r2SCAN+rVV10 gives orthorhombic MgMnSe₂ [Pna2₁] a density-of-states mass of conduction electrons of 0.44 m0, a conduction band effective density of states Nc at 300 K of 7.3e+18 per cm³, an energy separation to the next conduction band of the same spin of 0.10 eV, a hole effective mass mh* of 1.7 m0, a density-of-states mass md* for holes of 2.8 m0 and an effective valence band density of states (300 K) of 1.2e+20 per cm³.
DFT-r2SCAN gives tetragonal Cu₇Ag₂ [I4/mmm] a bulk elastic modulus of 141 GPa.